formula  space group  method  result
In2UCl4F2  C2/m  r2SCAN+rVV10  formation energy -2.14 eV per atom
BaRhZn2  R3m  r2SCAN  colour CIELAB (L*) 81; colour CIELAB (a*) -1; colour CIELAB (b*) 1; colour CIELAB (C*) 2
WCr4Pt  F-43m  r2SCAN  plasma frequency 3.68 eV; rms Fermi velocity 2.34 ×10⁵ m/s; resistivity times mean free path 9.63 ×10⁻¹⁶ Ω m²
CePt2Sn  P63/mmc  r2SCAN  electrons per atom (filled shells, Ce 5d) 2.3; band centre from the Fermi level (filled shells, Ce 5d) -2.96 eV; electrons per atom (filled shells, Ce 4f) 1.1; band centre from the Fermi level (filled shells, Ce 4f) -0.53 eV; electrons per atom (filled shells, Pt 5d) 9.0; band centre from the Fermi level (filled shells, Pt 5d) -3.40 eV
Sr2RhIrN2  Pmmm  HSE06  calculated band gap with spin-orbit coupling 0.00 eV
MnAu5Zn6  Immm  r2SCAN  states at the Fermi level 0.28 per eV per atom
wurtz-stannite Li2CdSiS4  -  r2SCAN  electron mass (along a) 0.20 m_e; electron mass (along c) 0.43 m_e; electron mass (along b) 0.47 m_e
Rb2HgTe  Fm-3m  r2SCAN+rVV10  shear modulus 9.8 GPa; Young's modulus 24.7 GPa; Poisson ratio 0.26; density 5.39 g/cm³; hydrostatic bulk modulus 17.1 GPa; universal anisotropy index 0.78
Li2Fe3VO8  R-3m  r2SCAN+U shifted to the HSE06 gap  calculated onset above band gap 0.05 eV; onset of direct absorption at 10 per μm 2.50 eV; direct absorption at 589 nm 0.00 per μm; efficiency of an ideal solar cell 0.5 μm thick by direct absorption 15.6 %
MgZrSb2  Imm2  r2SCAN+rVV10  volume 25.7 Å³ per atom
C4H5ErN2O7S  P21/c  r2SCAN+rVV10 shifted to the HSE06 gap  refractive index at 589 nm (along b) 1.61; refractive index at 589 nm (at 32° from c) 1.79; refractive index at 589 nm (at 50° from a) 1.83
Cs2AmBr5  Pnma  r2SCAN+rVV10  band centre from the valence band top (filled shells, Br 4p) -2.08 eV
La3Ni7B2  R-3m  r2SCAN  formation energy -0.36 eV per atom
ScZrZn  Cmcm  r2SCAN  absorption of a small sphere in water (400 to 700 nm) 18 μm²/μm³; absorption of a small sphere in water (700 to 1350 nm) 4.5 μm²/μm³
Zr2Zn16In  R3m  r2SCAN  mean interband ε2 from 800 to 2500 nm 35
La5Pt6In11  Cmmm  r2SCAN  resistivity times mean free path along worst axis 91.4 ×10⁻¹⁶ Ω m²
KZr2Te6  Amm2  r2SCAN+rVV10  calculated band gap 0.00 eV
LiSrIn  Imma  r2SCAN  electrons per atom (filled shells, In 5s) 1.5; band centre from the Fermi level (filled shells, In 5s) -5.12 eV; electrons per atom (filled shells, In 5p) 3.0; band centre from the Fermi level (filled shells, In 5p) -1.32 eV
Cs2Na2IrO4  C2/m  r2SCAN  elastic constant (C46) -0.7 GPa
V4Mo3Fe  P4/mmm  r2SCAN  states at the Fermi level per eV per atom of its element (V 3d) 0.54; states at the Fermi level per eV per atom of its element (Mo 4d) 0.42; states at the Fermi level per eV per atom of its element (Fe 3d) 0.36
CuHf2F11  C2/c  r2SCAN  elastic constant (C11) 153 GPa; elastic constant (C12) 63.6 GPa; elastic constant (C13) 4.7 GPa; elastic constant (C22) 206 GPa; elastic constant (C23) 20.5 GPa; elastic constant (C33) 107 GPa
Ba3Fe2TiO8  Ama2  HSE06  sizes of the largest moments within atomic spheres (Fe) 3.79 μB; sizes of the largest moments within atomic spheres (O) 0.18 μB
Rb2AcOsO6  Fm-3m  r2SCAN  formation energy -2.04 eV per atom
RbTlAl2Cl8  R-3  r2SCAN+rVV10  energy above hull 10 meV/atom; cohesive energy 3.66 eV/atom; density 3.01 g/cm³; formation energy with spin-orbit coupling -1.879 eV/atom